Calculated properties

MACE-MPA-0 (machine-learned potential) run on rhombohedral Ba3GeS2O3 (R3m) (remark: doubtful: the cell and its end members may not have kept one structure) finished: mixing enthalpy with respect to P-43m Ba3GeO5 and P-43m Ba3GeS5 = 29.90 meV atom⁻¹